Calculated properties

[HSE06 (partly with r2SCAN force constants) + T-matrix and Boltzmann transport] monoclinic zirconia, substitutional Zn on the Zr site, charge state -2, free-carrier scattering neglected, defect concentration 1×10²⁰ cm⁻³, lattice parameters a < b < c (remark: the same calculation in r2SCAN missed its lab check on dopants that give free carriers; the defect's scattering is probably a little low; the host's anharmonic force constants fit less well than usual): κL along a at 300 K = 8.54 W m⁻¹ K⁻¹, κL along b at 300 K = 10.1 W m⁻¹ K⁻¹, κ_lat normal to the ab plane at 300 K = 7.67 W m⁻¹ K⁻¹
[HSE06 hybrid DFT] beta-silicon nitride, pair made of substitutional C on the Si site and a N vacancy, charge -2, spin 1/2, on the N site with 3 Si at a mean 1.74 Å, about C1 symmetry, nucleus: C with 2 N at 1.45 to 1.47 Å and 1 Si at 1.97 Å, part of the defect and with the most spin: A_iso(¹³C) = 200 MHz, ¹³C anisotropic hyperfine parameter b (A∥ = a + 2b) = 73.5 MHz, net spin within the atom's Voronoi cell = 0.696 electrons, atomic s spin population ρs (PAW sphere) = 0.040 electrons, Np↑ − Np↓ in the atom's PAW sphere = 0.388 electrons
[transition-state theory on HSE06-D3(BJ)//r2SCAN+rVV10] AlN(10-10), with one NH2 on each top Al and one H on each top N, reaction N-AlMe(OiPr)* + NH2 → N-Al(OiPr)(CH2)* + NH3 (hydrogen abstraction by a radical; following N-H* + AlMe2(OiPr) → N-AlMe(OiPr)* + CH4; the grafted Al is bonded to one N and one NH2 of the surface), 0.93 nm² cell (remark: not checked against measurements): log10 of the pseudo-first-order rate constant (s⁻¹) for reaction of a free site with the gas at 1 Torr and 100 °C = 3.1, log10 of the pseudo-first-order rate constant (s⁻¹) for reaction of a free site with the gas at 1 Torr and 200 °C = 3.2, log10 of the pseudo-first-order rate constant (s⁻¹) for reaction of a free site with the gas at 1 Torr and 300 °C = 3.2, log10 of the pseudo-first-order rate constant (s⁻¹) for reaction of a free site with the gas at 1 Torr and 400 °C = 3.3, decadic logarithm of the unimolecular rate constant (s⁻¹) for reaction of the adsorbed complex at 100 °C = 9.9, decadic logarithm of the unimolecular rate constant (s⁻¹) for reaction of the adsorbed complex at 200 °C = 10.2
[PBE0-D3(BJ)//ωB97X-D3(BJ)] gas-phase EI fragmentation pathway InH2I + e⁻ → InHI + H⁺ + 2e⁻ (remark: not checked against measurements): reaction threshold energy from thermochemistry at 0 K = 16.38 eV
[LAK on r2SCAN geometries] amorphous InGaZnO4, Ga atom (bonded to 5 O; 2.93 Å from the defect) at interstitial H (charge -1; as H on metal; nearest metals Zn at 1.7 Å, Ga at 1.8 Å, Zn at 2.7 Å, Ga at 2.9 Å and Zn at 3.0 Å) (remark: such values missed their lab check; a learned potential made the glass; usually not the lowest form at this charge): gallium-71 quadrupolar coupling C_Q = 16.1 MHz
[rev-vdW-DF2//r2SCAN+rVV10] hydroxylated bixbyite In2O3(111) surface bearing 3.4 bridging OH/nm², after 0.6 OH/nm² were substituted by Cl, reaction OH(surface) + HCl(g) → Cl(surface) + H2O(g), 1.78 nm² supercell (remark: not checked against measurements): mean reaction energy between zero coverage and this coverage = -0.95 eV
[scalar-relativistic r2SCAN] isolated neutral K–Te atom pair, lowest electronic state found, unrestricted calculation: net number of unpaired electrons at 0.3 Å = 3, net number of unpaired electrons at 0.35 Å = 3, net number of unpaired electrons at 0.4 Å = 1, net number of unpaired electrons at 0.45 Å = 1, net number of unpaired electrons at 0.5 Å = 3, net number of unpaired electrons at 0.6 Å = 3
[r2SCAN+rVV10] a free-standing (100) film of 3 cation layers cut from β (C2/m) Ga2O3, indexed on a 12.2 × 3.0 × 5.8 Å cell, bare (remark: not checked against measurements; the k-mesh can miss a band edge): E_vac − E_CBM(bulk) at the surface with the higher vacuum level = 6.43 eV, χ (bulk CBM, lower-E_vac side) = 4.38 eV